ThNiSn [F-43m]
functional: r²SCAN
shortest Ni–Sn bond length: 2.84 Å
shortest Th–Ni bond length: 2.84 Å

tetragonal Hf$_{3}$Sn [I4/mmm]
functional: r²SCAN
Hf–Hf nearest-neighbor distance: 3.04 Å
shortest Hf–Sn bond length: 3.04 Å

monoclinic CoNi [C2/m]
functional: r²SCAN
Co–Co nearest-neighbor distance: 2.43 Å
Ni–Ni nearest-neighbor distance: 2.43 Å

monoclinic KLuAgTe$_{3}$ [P2$_{1}$/m]
functional: r2SCAN+rVV10
shortest Ag–Te bond length: 2.78 Å
shortest Lu–Te bond length: 2.99 Å
shortest K–Te bond length: 3.49 Å

orthorhombic CaMnO$_{3}$ [Imma]
functional: r2SCAN+U
shortest Mn–O bond length: 1.89 Å
shortest Ca–O bond length: 2.30 Å

tetragonal CaMg$_{2}$Sn$_{2}$ [I4/mmm]
functional: r²SCAN
Sn–Sn nearest-neighbor distance: 2.82 Å
shortest Mg–Sn bond length: 2.88 Å
shortest Ca–Sn bond length: 3.58 Å

orthorhombic La$_{2}$SnSi$_{2}$ [Cmmm]
functional: r²SCAN
Si–Si nearest-neighbor distance: 2.38 Å
shortest Sn–Si bond length: 2.97 Å
shortest La–Si bond length: 3.15 Å

KCoOsP2 [I-4m2]
functional: r²SCAN
shortest Co–P bond length: 2.27 Å
shortest Os–P bond length: 2.27 Å
shortest K–P bond length: 3.40 Å

rhombohedral Cu$_{2}$FeZr$_{3}$S$_{8}$ [R$\bar{3}$m]
functional: r²SCAN
shortest Cu–S bond length: 2.29 Å
shortest Fe–S bond length: 2.52 Å
shortest Zr–S bond length: 2.56 Å

monoclinic Cs$_{2}$Ba$_{2}$TeO$_{6}$ [C2/m]
functional: r²SCAN
shortest Te–O bond length: 1.96 Å
shortest Ba–O bond length: 2.66 Å
shortest Cs–O bond length: 2.98 Å

tetragonal YZrP$_{2}$ [P4/mmm]
functional: r²SCAN
shortest Y–P bond length: 2.73 Å
shortest Zr–P bond length: 2.73 Å

monoclinic K$_{2}$ScSbTe$_{4}$ [P2/m]
functional: r2SCAN+rVV10
shortest Sc–Te bond length: 2.96 Å
shortest Sb–Te bond length: 3.06 Å
shortest K–Te bond length: 3.44 Å

monoclinic CuSc$_{2}$B$_{4}$O$_{10}$ [P2$_{1}$/c]
functional: r2SCAN+U
shortest B–O bond length: 1.43 Å
shortest Cu–O bond length: 1.92 Å
shortest Sc–O bond length: 2.04 Å

orthorhombic Ca$_{6}$In$_{5}$Bi [Cmmm]
functional: r²SCAN
shortest Ca–In bond length: 3.23 Å
shortest Ca–Bi bond length: 3.31 Å

hexagonal IrZn$_{2}$Si [P6$_{3}$/mmc]
functional: r²SCAN
shortest Ir–Si bond length: 2.34 Å
Zn–Zn nearest-neighbor distance: 2.63 Å

LaRu2Al2B [P4/mmm]
functional: r²SCAN
shortest Ru–B bond length: 2.11 Å
shortest Ru–Al bond length: 2.54 Å
shortest La–B bond length: 2.84 Å

monoclinic C$_{9}$H$_{11}$N$_{3}$O$_{2}$S [Cc]
functional: r2SCAN+rVV10
shortest H–O bond length: 0.99 Å
shortest H–N bond length: 1.01 Å
shortest C–H bond length: 1.08 Å
shortest C–N bond length: 1.30 Å
shortest C–O bond length: 1.35 Å
C–C nearest-neighbor distance: 1.37 Å

TiP2S8Cl2 [P21/c]
functional: r2SCAN+rVV10
shortest P–S bond length: 1.98 Å
S–S nearest-neighbor distance: 2.05 Å
shortest Ti–Cl bond length: 2.23 Å

orthorhombic MgPd$_{2}$Au$_{5}$ [Pbam]
functional: r²SCAN
shortest Mg–Au bond length: 2.82 Å
shortest Pd–Au bond length: 2.83 Å

BaLaCu2Si2 [P-3m1]
functional: r²SCAN
shortest Cu–Si bond length: 2.42 Å
shortest La–Si bond length: 3.21 Å
shortest Ba–Cu bond length: 3.47 Å

orthorhombic Ho$_{5}$CoSb$_{2}$ [Pnma]
functional: r2SCAN+rVV10
shortest Ho–Co bond length: 2.65 Å
shortest Ho–Sb bond length: 3.07 Å

orthorhombic La$_{3}$Rh$_{2}$Ga$_{9}$ [Immm]
functional: r²SCAN
Ga–Ga nearest-neighbor distance: 2.58 Å
shortest Rh–Ga bond length: 2.61 Å
shortest La–Rh bond length: 3.11 Å
shortest La–Ga bond length: 3.16 Å

monoclinic BaZnFeF$_{7}$ [P2$_{1}$/c]
functional: r2SCAN+U
shortest Fe–F bond length: 1.89 Å
shortest Zn–F bond length: 1.91 Å
shortest Ba–F bond length: 2.62 Å

tetragonal V$_{3}$CrCo$_{12}$ [P4/mmm]
functional: r²SCAN
shortest V–Co bond length: 2.47 Å
Co–Co nearest-neighbor distance: 2.48 Å
shortest Cr–Co bond length: 2.48 Å

tetragonal LaAl$_{3}$Ge [I4mm]
functional: r²SCAN
shortest Al–Ge bond length: 2.59 Å
Al–Al nearest-neighbor distance: 2.60 Å
shortest La–Ge bond length: 3.28 Å

tetragonal MnGa$_{2}$S$_{4}$ [P$\bar{4}$2m]
functional: r²SCAN
shortest Ga–S bond length: 2.29 Å
shortest Mn–S bond length: 2.41 Å

orthorhombic KGd$_{2}$CuSe$_{4}$ [Cmcm]
functional: r2SCAN+rVV10
shortest Cu–Se bond length: 2.45 Å
shortest Gd–Se bond length: 2.84 Å
shortest K–Se bond length: 3.20 Å

tetragonal K$_{8}$SrPo$_{6}$ [I$\bar{4}$2m]
functional: r2SCAN+rVV10
Po–Po nearest-neighbor distance: 3.18 Å
shortest Sr–Po bond length: 3.32 Å
shortest K–Po bond length: 3.63 Å

tetragonal HfTiCu$_{3}$ [P4/nmm]
functional: r²SCAN
Cu–Cu nearest-neighbor distance: 2.55 Å
shortest Ti–Cu bond length: 2.63 Å
shortest Hf–Cu bond length: 2.72 Å

SrAu3 [Pnma]
functional: r²SCAN
Au–Au nearest-neighbor distance: 2.74 Å
shortest Sr–Au bond length: 3.13 Å

Ca4BiAs2 [I-42d]
functional: r2SCAN+rVV10
shortest Ca–As bond length: 2.94 Å
shortest Ca–Bi bond length: 3.14 Å

cubic Sr$_{2}$Ca$_{6}$Au [Fm$\bar{3}$m]
functional: r²SCAN
shortest Ca–Au bond length: 2.92 Å
shortest Sr–Ca bond length: 4.09 Å